Relaxed structures from a DFT study of the reaction SnH4(g) → SnH3* + H* (dissociative adsorption; SnH3 goes to the Ge atom and H to the Sn atom) at neighbouring atoms of two dimers in one row (bare Ge and bare Sn) on clean Ge(001)-2×1

They can include metastable forms and reference structures, such as a clean host or a free molecule. Learned potentials proposed many of the starting structures, and made any amorphous part.

A slab (Ge111H36Sn2), relaxed in r2SCAN+rVV10 with the first 64 atoms held:
149
Lattice="16.001 0 0 0 16.001 0 0 0 25" pbc="T T F"
H 2 0.829 6
H 6 0.829 6
H 10.001 0.829 6
H 14.001 0.829 6
H 2 3.171 6
H 6 3.171 6
H 10.001 3.171 6
H 14.001 3.171 6
H 2 4.829 6
H 6 4.829 6
H 10.001 4.829 6
H 14.001 4.829 6
H 2 7.171 6
H 6 7.171 6
H 10.001 7.171 6
H 14.001 7.171 6
H 2 8.83 6
H 6 8.83 6
H 10.001 8.83 6
H 14.001 8.83 6
H 2 11.172 6
H 6 11.172 6
H 10.001 11.172 6
H 14.001 11.172 6
H 2 12.83 6
H 6 12.83 6
H 10.001 12.83 6
H 14.001 12.83 6
H 2 15.172 6
H 6 15.172 6
H 10.001 15.172 6
H 14.001 15.172 6
Ge 2 2 7
Ge 6 2 7
Ge 10.001 2 7
Ge 14.001 2 7
Ge 2 6 7
Ge 6 6 7
Ge 10.001 6 7
Ge 14.001 6 7
Ge 2 10.001 7
Ge 6 10.001 7
Ge 10.001 10.001 7
Ge 14.001 10.001 7
Ge 2 14.001 7
Ge 6 14.001 7
Ge 10.001 14.001 7
Ge 14.001 14.001 7
Ge 0 2 8.414
Ge 4 2 8.414
Ge 8.001 2 8.414
Ge 12.001 2 8.414
Ge 0 6 8.414
Ge 4 6 8.414
Ge 8.001 6 8.414
Ge 12.001 6 8.414
Ge 0 10.001 8.414
Ge 4 10.001 8.414
Ge 8.001 10.001 8.414
Ge 12.001 10.001 8.414
Ge 0 14.001 8.414
Ge 4 14.001 8.414
Ge 8.001 14.001 8.414
Ge 12.001 14.001 8.414
Ge 4.067 0.003 9.821
Ge 7.997 -0.001 9.825
Ge 12.054 -0.001 9.824
Ge 15.985 0.002 9.829
Ge 4.024 4.003 9.827
Ge 7.952 3.999 9.821
Ge 12.002 3.996 9.819
Ge 15.926 4.001 9.824
Ge 4.072 7.999 9.819
Ge 8.005 8.003 9.829
Ge 12.042 8.002 9.828
Ge 15.97 7.999 9.82
Ge 4.03 11.998 9.83
Ge 7.956 12.002 9.824
Ge 12.003 12.003 9.819
Ge 15.929 12.001 9.822
Ge 2.038 0 11.145
Ge 1.963 3.99 11.133
Ge 2.025 8 11.117
Ge 1.967 12.009 11.131
Ge 9.975 4.007 11.157
Ge 10.032 8.011 11.187
Ge 9.98 11.981 11.164
Ge 10.032 15.985 11.165
Ge 6.032 0.008 11.318
Ge 14.024 0.005 11.327
Ge 5.986 4.003 11.324
Ge 13.955 3.998 11.324
Ge 6.036 7.999 11.319
Ge 14.015 7.997 11.323
Ge 5.994 12.004 11.332
Ge 13.958 12.004 11.32
Ge 1.994 2.003 12.541
Ge 10 1.995 12.537
Ge 1.995 6.007 12.507
Ge 9.972 5.993 12.547
Ge 1.996 9.994 12.504
Ge 1.997 13.995 12.538
Ge 10 13.977 12.55
Ge 9.966 10.017 12.582
Ge 6.022 2.006 12.784
Ge 13.967 2.003 12.79
Ge 6.088 6 12.783
Ge 13.936 5.995 12.785
Ge 6.084 9.994 12.779
Ge 13.944 10.001 12.772
Ge 6.02 14.018 12.779
Ge 13.978 14.006 12.779
Ge 3.956 6.013 14.04
Ge 3.954 9.994 14.036
Ge 3.932 1.86 14.118
Ge 11.893 1.885 14.148
Ge 0.062 2.117 14.117
Ge 8.088 2.174 14.145
Ge 0.05 5.829 14.08
Ge 0.051 10.168 14.073
Ge 0.067 13.883 14.111
Ge 8.083 13.927 14.134
Ge 11.913 14.121 14.139
Ge 3.933 14.151 14.119
Ge 8.145 5.94 14.16
Ge 11.871 6.16 14.155
Ge 11.894 9.843 14.158
Ge 8.117 10.021 14.181
Ge 0.977 0 14.914
Ge 8.99 0.049 14.888
Ge 2.993 3.953 14.932
Ge 10.981 4.021 14.913
Ge 0.777 8 14.894
Ge 2.996 12.056 14.931
Ge 11.086 11.986 14.969
Ge 3.246 8.005 15.295
Ge 8.795 7.977 15.354
Ge 3.372 0.005 15.735
Ge 11.37 0.001 15.742
Ge 0.593 3.994 15.731
Ge 8.604 4.038 15.739
Ge 0.59 12.005 15.726
Ge 11.347 7.999 15.808
Sn 8.545 11.997 15.986
H 8.091 7.973 16.733
Sn 4.004 8.016 17.798
H 4.917 6.605 18.106
H 4.958 9.408 18.072
H 2.639 8.049 18.826

A slab (Ge111H36Sn2), relaxed in r2SCAN+rVV10 with the first 64 atoms held:
149
Lattice="16.001 0 0 0 16.001 0 0 0 25" pbc="T T F"
H 2 0.829 6
H 6 0.829 6
H 10.001 0.829 6
H 14.001 0.829 6
H 2 3.171 6
H 6 3.171 6
H 10.001 3.171 6
H 14.001 3.171 6
H 2 4.829 6
H 6 4.829 6
H 10.001 4.829 6
H 14.001 4.829 6
H 2 7.171 6
H 6 7.171 6
H 10.001 7.171 6
H 14.001 7.171 6
H 2 8.83 6
H 6 8.83 6
H 10.001 8.83 6
H 14.001 8.83 6
H 2 11.172 6
H 6 11.172 6
H 10.001 11.172 6
H 14.001 11.172 6
H 2 12.83 6
H 6 12.83 6
H 10.001 12.83 6
H 14.001 12.83 6
H 2 15.172 6
H 6 15.172 6
H 10.001 15.172 6
H 14.001 15.172 6
Ge 2 2 7
Ge 6 2 7
Ge 10.001 2 7
Ge 14.001 2 7
Ge 2 6 7
Ge 6 6 7
Ge 10.001 6 7
Ge 14.001 6 7
Ge 2 10.001 7
Ge 6 10.001 7
Ge 10.001 10.001 7
Ge 14.001 10.001 7
Ge 2 14.001 7
Ge 6 14.001 7
Ge 10.001 14.001 7
Ge 14.001 14.001 7
Ge 0 2 8.414
Ge 4 2 8.414
Ge 8.001 2 8.414
Ge 12.001 2 8.414
Ge 0 6 8.414
Ge 4 6 8.414
Ge 8.001 6 8.414
Ge 12.001 6 8.414
Ge 0 10.001 8.414
Ge 4 10.001 8.414
Ge 8.001 10.001 8.414
Ge 12.001 10.001 8.414
Ge 0 14.001 8.414
Ge 4 14.001 8.414
Ge 8.001 14.001 8.414
Ge 12.001 14.001 8.414
Ge 4.066 0.003 9.821
Ge 7.997 -0.001 9.824
Ge 12.054 -0.001 9.825
Ge 15.984 0.002 9.829
Ge 4.023 4.003 9.827
Ge 7.952 3.998 9.82
Ge 12.003 3.996 9.819
Ge 15.926 4.001 9.823
Ge 4.071 7.999 9.819
Ge 8.005 8.003 9.829
Ge 12.042 8.002 9.828
Ge 15.969 8 9.82
Ge 4.03 11.998 9.83
Ge 7.956 12.002 9.824
Ge 12.004 12.003 9.82
Ge 15.929 12.001 9.822
Ge 2.037 0 11.146
Ge 1.962 3.991 11.133
Ge 2.025 8 11.117
Ge 1.967 12.009 11.132
Ge 9.975 4.007 11.156
Ge 10.032 8.011 11.186
Ge 9.98 11.981 11.162
Ge 10.031 15.985 11.164
Ge 6.032 0.008 11.317
Ge 14.024 0.005 11.328
Ge 5.986 4.003 11.323
Ge 13.955 3.999 11.324
Ge 6.036 7.998 11.319
Ge 14.015 7.997 11.325
Ge 5.994 12.003 11.332
Ge 13.958 12.004 11.321
Ge 1.993 2.004 12.542
Ge 9.998 1.995 12.536
Ge 1.993 6.007 12.506
Ge 9.972 5.992 12.546
Ge 1.996 9.993 12.506
Ge 1.996 13.995 12.539
Ge 9.999 13.976 12.549
Ge 9.966 10.018 12.58
Ge 6.022 2.006 12.783
Ge 13.967 2.003 12.79
Ge 6.088 5.999 12.782
Ge 13.936 5.995 12.785
Ge 6.084 9.993 12.778
Ge 13.944 10.002 12.774
Ge 6.021 14.018 12.777
Ge 13.977 14.006 12.781
Ge 3.956 6.014 14.036
Ge 3.957 9.994 14.036
Ge 3.932 1.861 14.117
Ge 11.891 1.884 14.147
Ge 0.062 2.118 14.119
Ge 8.087 2.173 14.144
Ge 0.05 5.831 14.081
Ge 0.052 10.168 14.077
Ge 0.067 13.883 14.114
Ge 8.083 13.926 14.134
Ge 11.91 14.12 14.14
Ge 3.934 14.153 14.116
Ge 8.145 5.94 14.158
Ge 11.871 6.159 14.154
Ge 11.893 9.843 14.159
Ge 8.118 10.021 14.178
Ge 0.979 0.001 14.913
Ge 8.989 0.049 14.888
Ge 2.994 3.954 14.93
Ge 10.982 4.02 14.913
Ge 0.78 8.001 14.897
Ge 2.998 12.057 14.927
Ge 11.081 11.985 14.969
Ge 3.249 8.004 15.294
Ge 8.795 7.977 15.352
Ge 3.373 0.005 15.733
Ge 11.368 0.001 15.743
Ge 0.595 3.995 15.732
Ge 8.603 4.038 15.736
Ge 0.596 12.007 15.727
Ge 11.346 7.999 15.807
Sn 8.541 11.996 15.986
H 8.09 7.974 16.731
Sn 4.001 7.98 17.799
H 4.943 6.578 18.065
H 4.926 9.382 18.117
H 2.635 7.953 18.828

A slab (Ge111H36Sn2), relaxed in r2SCAN+rVV10 with the first 64 atoms held:
149
Lattice="16.001 0 0 0 16.001 0 0 0 25" pbc="T T F"
H 2 0.829 6
H 6 0.829 6
H 10.001 0.829 6
H 14.001 0.829 6
H 2 3.171 6
H 6 3.171 6
H 10.001 3.171 6
H 14.001 3.171 6
H 2 4.829 6
H 6 4.829 6
H 10.001 4.829 6
H 14.001 4.829 6
H 2 7.171 6
H 6 7.171 6
H 10.001 7.171 6
H 14.001 7.171 6
H 2 8.83 6
H 6 8.83 6
H 10.001 8.83 6
H 14.001 8.83 6
H 2 11.172 6
H 6 11.172 6
H 10.001 11.172 6
H 14.001 11.172 6
H 2 12.83 6
H 6 12.83 6
H 10.001 12.83 6
H 14.001 12.83 6
H 2 15.172 6
H 6 15.172 6
H 10.001 15.172 6
H 14.001 15.172 6
Ge 2 2 7
Ge 6 2 7
Ge 10.001 2 7
Ge 14.001 2 7
Ge 2 6 7
Ge 6 6 7
Ge 10.001 6 7
Ge 14.001 6 7
Ge 2 10.001 7
Ge 6 10.001 7
Ge 10.001 10.001 7
Ge 14.001 10.001 7
Ge 2 14.001 7
Ge 6 14.001 7
Ge 10.001 14.001 7
Ge 14.001 14.001 7
Ge 0 2 8.414
Ge 4 2 8.414
Ge 8.001 2 8.414
Ge 12.001 2 8.414
Ge 0 6 8.414
Ge 4 6 8.414
Ge 8.001 6 8.414
Ge 12.001 6 8.414
Ge 0 10.001 8.414
Ge 4 10.001 8.414
Ge 8.001 10.001 8.414
Ge 12.001 10.001 8.414
Ge 0 14.001 8.414
Ge 4 14.001 8.414
Ge 8.001 14.001 8.414
Ge 12.001 14.001 8.414
Ge 4.037 0.005 9.815
Ge 8 0.005 9.824
Ge 12.065 -0.001 9.837
Ge 15.972 -0.001 9.835
Ge 4.013 3.999 9.818
Ge 7.939 4 9.821
Ge 12.025 3.996 9.82
Ge 15.949 3.998 9.816
Ge 4.037 7.998 9.817
Ge 7.977 8 9.814
Ge 12.055 8.005 9.831
Ge 15.977 8.005 9.829
Ge 4.013 12.002 9.82
Ge 7.966 11.991 9.831
Ge 12.04 11.997 9.831
Ge 15.947 12.004 9.823
Ge 1.973 3.999 11.142
Ge 9.98 3.975 11.133
Ge 10.014 8.001 11.145
Ge 1.971 12.006 11.146
Ge 2.012 8.008 11.158
Ge 10.011 11.988 11.165
Ge 2.014 15.997 11.156
Ge 10.037 15.974 11.168
Ge 6.017 0.03 11.281
Ge 5.967 4.003 11.319
Ge 13.987 3.985 11.318
Ge 6.011 7.979 11.292
Ge 14.019 8.034 11.347
Ge 5.982 12.007 11.304
Ge 13.994 12.03 11.346
Ge 14.022 15.975 11.369
Ge 1.996 2.005 12.535
Ge 1.995 5.996 12.53
Ge 9.929 5.984 12.491
Ge 1.999 10.011 12.538
Ge 2 13.999 12.541
Ge 9.997 1.991 12.555
Ge 9.973 9.973 12.571
Ge 10.057 13.976 12.551
Ge 5.959 9.983 12.717
Ge 5.97 14.041 12.711
Ge 5.988 2.006 12.775
Ge 14.016 2.001 12.803
Ge 5.987 5.994 12.777
Ge 14.053 5.999 12.751
Ge 14.034 10.04 12.827
Ge 13.976 13.987 12.883
Ge 11.935 6.003 14.03
Ge 8.016 9.994 14.039
Ge 8.054 14.061 13.999
Ge 3.914 1.874 14.124
Ge 0.101 2.126 14.147
Ge 8.057 2.174 14.135
Ge 0.104 5.874 14.146
Ge 8.079 5.87 14.094
Ge 3.909 6.129 14.118
Ge 3.909 9.876 14.062
Ge 3.917 14.137 14.061
Ge 11.926 1.862 14.151
Ge 0.132 10.184 14.187
Ge 11.93 10.28 14.175
Ge 0.121 13.837 14.18
Ge 11.848 13.985 14.221
Ge 9.022 0.092 14.906
Ge 3.02 4.001 14.923
Ge 10.919 3.955 14.92
Ge 1.01 8.02 14.897
Ge 11.097 8.114 14.894
Ge 1.018 15.988 14.904
Ge 3.307 12.008 15.111
Ge 8.618 7.959 15.232
Sn 8.651 12.039 15.563
Ge 8.54 4.04 15.742
Ge 3.4 8.024 15.698
Ge 3.409 15.982 15.707
Ge 11.385 15.975 15.723
Ge 0.63 3.998 15.76
Ge 0.749 12.016 15.866
Ge 11.501 12.092 15.892
H 4.689 11.989 16.343
H 8.338 7.987 16.746
Sn 6.324 12.106 17.258
H 6.029 13.589 18.08
H 6.064 10.83 18.382

A slab (Ge111H39Sn2, net moment 1 μB), relaxed in r2SCAN+rVV10 with the first 64 atoms held:
152
Lattice="16.001 0 0 0 16.001 0 0 0 25" pbc="T T F"
H 2 0.829 6
H 6 0.829 6
H 10.001 0.829 6
H 14.001 0.829 6
H 2 3.171 6
H 6 3.171 6
H 10.001 3.171 6
H 14.001 3.171 6
H 2 4.829 6
H 6 4.829 6
H 10.001 4.829 6
H 14.001 4.829 6
H 2 7.171 6
H 6 7.171 6
H 10.001 7.171 6
H 14.001 7.171 6
H 2 8.83 6
H 6 8.83 6
H 10.001 8.83 6
H 14.001 8.83 6
H 2 11.172 6
H 6 11.172 6
H 10.001 11.172 6
H 14.001 11.172 6
H 2 12.83 6
H 6 12.83 6
H 10.001 12.83 6
H 14.001 12.83 6
H 2 15.172 6
H 6 15.172 6
H 10.001 15.172 6
H 14.001 15.172 6
Ge 2 2 7
Ge 6 2 7
Ge 10.001 2 7
Ge 14.001 2 7
Ge 2 6 7
Ge 6 6 7
Ge 10.001 6 7
Ge 14.001 6 7
Ge 2 10.001 7
Ge 6 10.001 7
Ge 10.001 10.001 7
Ge 14.001 10.001 7
Ge 2 14.001 7
Ge 6 14.001 7
Ge 10.001 14.001 7
Ge 14.001 14.001 7
Ge 0 2 8.414
Ge 4 2 8.414
Ge 8.001 2 8.414
Ge 12.001 2 8.414
Ge 0 6 8.414
Ge 4 6 8.414
Ge 8.001 6 8.414
Ge 12.001 6 8.414
Ge 0 10.001 8.414
Ge 4 10.001 8.414
Ge 8.001 10.001 8.414
Ge 12.001 10.001 8.414
Ge 0 14.001 8.414
Ge 4 14.001 8.414
Ge 8.001 14.001 8.414
Ge 12.001 14.001 8.414
Ge 4.049 0.005 9.82
Ge 7.988 0.003 9.825
Ge 12.052 0.003 9.824
Ge 15.983 0.003 9.824
Ge 4.017 4.001 9.827
Ge 7.942 3.999 9.824
Ge 12.016 3.995 9.823
Ge 15.944 3.999 9.822
Ge 4.052 7.997 9.823
Ge 7.981 8 9.822
Ge 12.041 7.999 9.821
Ge 15.986 7.998 9.822
Ge 4.026 12 9.826
Ge 7.954 12.001 9.826
Ge 12.02 12.001 9.822
Ge 15.955 12.001 9.823
Ge 1.969 4 11.148
Ge 9.976 3.997 11.145
Ge 1.984 12 11.15
Ge 9.986 11.994 11.149
Ge 2.022 -0.001 11.15
Ge 2.023 8.002 11.152
Ge 10.016 8.009 11.153
Ge 10.028 15.989 11.159
Ge 6.019 0.012 11.313
Ge 14.022 0.003 11.323
Ge 5.976 4.01 11.332
Ge 13.977 3.993 11.324
Ge 6.019 7.992 11.322
Ge 14.016 7.995 11.31
Ge 5.989 11.998 11.333
Ge 13.985 12.007 11.321
Ge 2.005 2 12.537
Ge 10 1.997 12.549
Ge 2.006 5.999 12.538
Ge 9.966 5.993 12.509
Ge 2.03 10.002 12.53
Ge 9.999 10.007 12.529
Ge 2.031 14 12.528
Ge 10.043 13.99 12.529
Ge 6 2.006 12.785
Ge 14.006 1.999 12.796
Ge 6.022 6.001 12.802
Ge 14.017 5.998 12.774
Ge 5.98 9.986 12.785
Ge 13.989 9.991 12.764
Ge 5.968 14.022 12.768
Ge 13.973 14.01 12.784
Ge 8.08 14.052 14.039
Ge 3.919 1.88 14.13
Ge 11.923 1.856 14.147
Ge 0.091 2.143 14.137
Ge 8.072 2.179 14.147
Ge 0.091 5.855 14.138
Ge 8.127 5.895 14.117
Ge 11.903 6.018 14.062
Ge 3.926 6.127 14.127
Ge 3.898 9.902 14.127
Ge 0.087 10.024 14.081
Ge 8.093 9.952 14.057
Ge 11.891 9.999 14.079
Ge 0.086 13.979 14.075
Ge 3.897 14.102 14.127
Ge 11.891 14.099 14.132
Ge 1.048 0.048 14.933
Ge 9.035 0.098 14.92
Ge 10.958 3.949 14.945
Ge 3.019 4.006 14.921
Ge 1.046 7.951 14.933
Ge 8.713 7.949 15.303
Ge 11.208 7.999 15.33
Ge 0.84 12.004 15.331
Ge 3.348 12.002 15.303
Ge 11.424 12.029 15.369
Sn 8.754 12.009 15.553
Ge 8.575 4.04 15.748
Ge 3.427 8.008 15.73
Ge 3.43 15.996 15.732
Ge 11.415 15.981 15.746
Ge 0.627 3.998 15.756
H 0.243 12.002 16.749
H 8.213 7.996 16.759
H 11.766 7.97 16.763
H 12.072 11.991 16.765
H 5.707 12.053 17.607
Sn 7.381 12.122 17.977
H 7.705 13.598 18.781
H 7.778 10.822 19.015

A slab (Ge111H36Sn2, net moment 2 μB), relaxed in r2SCAN+rVV10 with the first 64 atoms held:
149
Lattice="16.001 0 0 0 16.001 0 0 0 25" pbc="T T F"
H 2 0.829 6
H 6 0.829 6
H 10.001 0.829 6
H 14.001 0.829 6
H 2 3.171 6
H 6 3.171 6
H 10.001 3.171 6
H 14.001 3.171 6
H 2 4.829 6
H 6 4.829 6
H 10.001 4.829 6
H 14.001 4.829 6
H 2 7.171 6
H 6 7.171 6
H 10.001 7.171 6
H 14.001 7.171 6
H 2 8.83 6
H 6 8.83 6
H 10.001 8.83 6
H 14.001 8.83 6
H 2 11.172 6
H 6 11.172 6
H 10.001 11.172 6
H 14.001 11.172 6
H 2 12.83 6
H 6 12.83 6
H 10.001 12.83 6
H 14.001 12.83 6
H 2 15.172 6
H 6 15.172 6
H 10.001 15.172 6
H 14.001 15.172 6
Ge 2 2 7
Ge 6 2 7
Ge 10.001 2 7
Ge 14.001 2 7
Ge 2 6 7
Ge 6 6 7
Ge 10.001 6 7
Ge 14.001 6 7
Ge 2 10.001 7
Ge 6 10.001 7
Ge 10.001 10.001 7
Ge 14.001 10.001 7
Ge 2 14.001 7
Ge 6 14.001 7
Ge 10.001 14.001 7
Ge 14.001 14.001 7
Ge 0 2 8.414
Ge 4 2 8.414
Ge 8.001 2 8.414
Ge 12.001 2 8.414
Ge 0 6 8.414
Ge 4 6 8.414
Ge 8.001 6 8.414
Ge 12.001 6 8.414
Ge 0 10.001 8.414
Ge 4 10.001 8.414
Ge 8.001 10.001 8.414
Ge 12.001 10.001 8.414
Ge 0 14.001 8.414
Ge 4 14.001 8.414
Ge 8.001 14.001 8.414
Ge 12.001 14.001 8.414
Ge 4.05 0.003 9.82
Ge 7.982 0 9.829
Ge 12.047 0.001 9.826
Ge 15.981 0.004 9.819
Ge 4.019 4 9.827
Ge 7.943 4 9.824
Ge 12.017 3.996 9.825
Ge 15.948 3.999 9.822
Ge 4.053 7.998 9.823
Ge 7.974 8.002 9.826
Ge 12.037 8 9.823
Ge 15.984 7.996 9.817
Ge 4.033 12.001 9.826
Ge 7.953 12.001 9.829
Ge 12.017 12.001 9.825
Ge 15.962 12.002 9.82
Ge 2.015 0.002 11.143
Ge 9.977 3.998 11.148
Ge 2.016 7.998 11.144
Ge 1.989 12 11.148
Ge 1.973 4 11.15
Ge 10.012 8.005 11.158
Ge 9.986 11.991 11.16
Ge 10.024 15.984 11.165
Ge 6.014 0.002 11.324
Ge 14.024 0.01 11.317
Ge 5.977 4.009 11.332
Ge 13.982 3.993 11.323
Ge 6.014 8.003 11.334
Ge 14.019 7.989 11.304
Ge 5.992 11.999 11.341
Ge 13.992 12.009 11.311
Ge 2.013 2 12.538
Ge 10.003 1.996 12.544
Ge 2.013 6 12.537
Ge 9.956 5.996 12.522
Ge 2.072 9.995 12.527
Ge 9.989 10 12.542
Ge 2.072 14.005 12.526
Ge 10.031 13.981 12.55
Ge 13.99 9.994 12.747
Ge 6.004 2.005 12.785
Ge 14.009 1.999 12.794
Ge 6.02 6 12.801
Ge 14.022 5.999 12.774
Ge 5.96 9.996 12.805
Ge 5.948 14.017 12.791
Ge 13.971 14.01 12.771
Ge 3.929 1.872 14.135
Ge 11.925 1.866 14.138
Ge 0.097 2.144 14.134
Ge 8.077 2.181 14.143
Ge 0.099 5.856 14.134
Ge 8.114 5.889 14.127
Ge 11.916 6.036 14.071
Ge 3.931 6.137 14.131
Ge 0.074 9.994 14.099
Ge 8.078 9.954 14.072
Ge 11.914 10.006 14.086
Ge 0.071 14.014 14.097
Ge 8.064 14.051 14.063
Ge 11.908 14.106 14.141
Ge 3.887 9.994 14.178
Ge 3.884 14.012 14.18
Ge 1.095 0.061 14.927
Ge 9.038 0.099 14.916
Ge 3.03 4.006 14.914
Ge 10.968 3.961 14.933
Ge 1.093 7.942 14.928
Ge 1.195 12.006 14.923
Ge 8.697 7.947 15.309
Ge 11.215 8.007 15.36
Ge 11.45 12.036 15.393
Sn 8.765 12.006 15.569
Ge 0.639 4 15.748
Ge 3.458 8.035 15.726
Ge 3.539 12.002 15.69
Ge 3.461 15.971 15.729
Ge 11.42 15.997 15.738
Ge 8.587 4.035 15.751
H 8.19 7.991 16.763
H 5.948 11.943 18.018
Sn 7.65 12.08 18.126
H 8.045 13.569 18.872
H 8.261 10.803 19.085

A slab (Ge111H36Sn2), relaxed in r2SCAN+rVV10 with the first 64 atoms held:
149
Lattice="16.001 0 0 0 16.001 0 0 0 25" pbc="T T F"
H 2 0.829 6
H 6 0.829 6
H 10.001 0.829 6
H 14.001 0.829 6
H 2 3.171 6
H 6 3.171 6
H 10.001 3.171 6
H 14.001 3.171 6
H 2 4.829 6
H 6 4.829 6
H 10.001 4.829 6
H 14.001 4.829 6
H 2 7.171 6
H 6 7.171 6
H 10.001 7.171 6
H 14.001 7.171 6
H 2 8.83 6
H 6 8.83 6
H 10.001 8.83 6
H 14.001 8.83 6
H 2 11.172 6
H 6 11.172 6
H 10.001 11.172 6
H 14.001 11.172 6
H 2 12.83 6
H 6 12.83 6
H 10.001 12.83 6
H 14.001 12.83 6
H 2 15.172 6
H 6 15.172 6
H 10.001 15.172 6
H 14.001 15.172 6
Ge 2 2 7
Ge 6 2 7
Ge 10.001 2 7
Ge 14.001 2 7
Ge 2 6 7
Ge 6 6 7
Ge 10.001 6 7
Ge 14.001 6 7
Ge 2 10.001 7
Ge 6 10.001 7
Ge 10.001 10.001 7
Ge 14.001 10.001 7
Ge 2 14.001 7
Ge 6 14.001 7
Ge 10.001 14.001 7
Ge 14.001 14.001 7
Ge 0 2 8.414
Ge 4 2 8.414
Ge 8.001 2 8.414
Ge 12.001 2 8.414
Ge 0 6 8.414
Ge 4 6 8.414
Ge 8.001 6 8.414
Ge 12.001 6 8.414
Ge 0 10.001 8.414
Ge 4 10.001 8.414
Ge 8.001 10.001 8.414
Ge 12.001 10.001 8.414
Ge 0 14.001 8.414
Ge 4 14.001 8.414
Ge 8.001 14.001 8.414
Ge 12.001 14.001 8.414
Ge 4.048 0.003 9.82
Ge 7.979 0 9.827
Ge 12.047 0.002 9.823
Ge 15.982 0.005 9.818
Ge 4.018 4 9.827
Ge 7.941 3.999 9.822
Ge 12.017 3.996 9.824
Ge 15.947 3.999 9.822
Ge 4.053 7.998 9.823
Ge 7.975 8.003 9.829
Ge 12.037 8 9.824
Ge 15.984 7.996 9.817
Ge 4.033 12.001 9.826
Ge 7.953 11.999 9.831
Ge 12.017 12 9.826
Ge 15.963 12.002 9.82
Ge 2.014 0.001 11.145
Ge 9.976 3.996 11.142
Ge 2.016 8 11.145
Ge 1.99 12.001 11.149
Ge 1.972 4 11.151
Ge 10.015 8.004 11.165
Ge 9.988 11.984 11.166
Ge 10.021 15.986 11.157
Ge 6.012 0.003 11.322
Ge 14.023 0.013 11.314
Ge 5.976 4.009 11.331
Ge 13.982 3.994 11.322
Ge 6.013 8.003 11.335
Ge 14.019 7.989 11.304
Ge 5.99 11.999 11.342
Ge 13.993 12.009 11.311
Ge 2.012 2 12.539
Ge 10.002 1.995 12.54
Ge 2.012 6 12.538
Ge 9.959 5.99 12.521
Ge 2.069 9.996 12.529
Ge 2.072 14.005 12.529
Ge 10.03 13.984 12.538
Ge 9.972 9.996 12.56
Ge 13.988 9.994 12.746
Ge 6.003 2.005 12.784
Ge 14.007 2.001 12.794
Ge 6.02 5.999 12.801
Ge 14.019 5.999 12.774
Ge 5.953 9.996 12.807
Ge 5.947 14.017 12.789
Ge 13.969 14.014 12.765
Ge 3.928 1.873 14.135
Ge 11.92 1.873 14.135
Ge 0.094 2.146 14.135
Ge 8.077 2.183 14.14
Ge 0.095 5.854 14.133
Ge 8.115 5.891 14.122
Ge 11.915 6.042 14.072
Ge 3.931 6.136 14.131
Ge 0.069 9.988 14.098
Ge 8.059 9.95 14.088
Ge 11.916 10.003 14.092
Ge 0.066 14.022 14.094
Ge 8.065 14.051 14.055
Ge 11.904 14.118 14.128
Ge 3.883 9.994 14.18
Ge 3.886 14.014 14.181
Ge 1.095 0.066 14.928
Ge 9.038 0.098 14.913
Ge 3.029 4.006 14.915
Ge 10.968 3.97 14.933
Ge 1.091 7.937 14.928
Ge 1.182 12.008 14.912
Ge 8.704 7.943 15.306
Ge 11.225 8.01 15.372
Ge 11.456 12.042 15.373
Sn 8.768 12.01 15.562
Ge 11.42 0 15.735
Ge 0.637 4 15.75
Ge 8.585 4.037 15.749
Ge 3.456 8.034 15.726
Ge 3.522 12.003 15.682
Ge 3.461 15.973 15.729
H 8.196 7.973 16.76
H 5.948 11.939 18.003
Sn 7.646 12.112 18.115
H 8.006 13.625 18.832
H 8.278 10.868 19.104
